Calculated properties

We ran DFT-LDA on a N-for-O substitution (site 2 of 2) in a sheet of molybdenum dioxydichloride (25% N doping) and found that its WF is 7.8 eV. We ran EAM (force field) on Ag₄Pd₃ in Immm, No. 71 and found that its mean atomic volume is 16 Å^3/atom. When a Ge-for-Al substitution in AlCuIrNb in F4̄3m, No. 216 (on 1 of 8 sublattice sites) is calculated with PET-OMat-S (machine-learned potential), the substitution energy is 1.3 eV. When the neutral Ru vacancy in PtRuO₄ in I4₁md, No. 109 (supercell of 24 atoms) is calculated with GGA-PBEsol, the D(E) averaged from about 0.4 eV below to about 0.4 eV above EF is 0.505 states/eV per atom. We ran AM05 on the neutral Sc vacancy in AuScO₃ in Cmmm, No. 65 (supercell of 30 atoms) (remark: doubtful: the moment doesn't fit the electron count, so bands are partly filled on this k-mesh) and found that its net magnetic moment of the simulation cell (spin only) is 2.773 μ_B and its maximum local spin moment is 0.473 μ_B. When neutral interstitial Mg in Zn₇MgSSe₇ in Cm, No. 8 (supercell of 32 atoms) is calculated with CAM-B3LYP, the calculated HOMO-LUMO energy gap ΔEHL is 3.522 eV. We ran GW (G0W0@r2SCAN) on a Cl-for-S substitution in BaLi₂SiSSe₃ in Cm, No. 8 (on 1 of 8 sublattice sites) and found that its calculated largest gap near EF is 2.003 eV and its calculated HOMO-LUMO energy gap ΔEHL is 2.003 eV. We ran r2SCAN meta-GGA on palladium metaarsenate(112̄0) surface in P3̄1m, No. 162 (slab thickness = 7.3 Å) and found that its surface energy γ is 1.0 J/m^2. When AlAgZr₂(100) surface in I4/mmm, No. 139 (slab thickness = 8.6 Å) is calculated with GGA-PBEsol, the D(E) averaged from about 0.2 eV below to about 0.2 eV above EF is 1.024 states/eV per atom. We ran GGA-PBEsol on a Cd-for-In substitution (site 4 of 4) in In₂BAs₃ in P3m1, No. 156 (on 1 of 16 sublattice sites) (remark: doubtful: the moment doesn't fit the electron count, so bands are partly filled on this k-mesh) and found that its calculated HOMO-LUMO energy gap ΔEHL is 0.000 eV. When CuRbCs₄Sb₂(112̄0) surface in R3̄m, No. 166 (slab thickness = 12.7 Å) is calculated with r2SCAN meta-GGA, the surface energy γ is 0.2 J/m^2. We ran GGA-PBEsol on a Cu-for-Cr substitution in In₅CrMg in P4/mmm, No. 123 (on 1 of 4 sublattice sites) and found that its D(E) averaged from about 0.4 eV below to about 0.4 eV above EF is 0.450 states/eV per atom, its spin polarization near the Fermi level is -2.16 %, its net magnetic moment of the simulation cell (spin only) is 3.402 μ_B and its maximum local spin moment is 3.245 μ_B.